reaction Ru(acac)3(g) + 23/2 O3(g) → Ru(s) + 15 CO2(g) + 21/2 H2O(g), acac: acetylacetonate | rev-vdW-DF2 (remark: this method missed its lab check, putting depositions too far uphill) | electronic reaction energy: -86.08 eV | reaction free energy with each gas at 1 bar (200 °C): -94.47 eV | reaction free energy with each gas at 1 bar (300 °C): -96.28 eV | reaction free energy with each gas at 1 bar (400 °C): -98.05 eV
HfSiO₄ [#141], P–vacancy defect pair (P_Si–V_Hf), charge -3, atom: O with 1 Si at 1.58 Å and 1 Hf at 2.05 Å, 2.2 Å from the defect | PBEsol ΔSCF on r2SCAN geometries (remark: such values missed their lab check) | core-level O 1s binding-energy shift (relative to the perfect crystal): -2.10 eV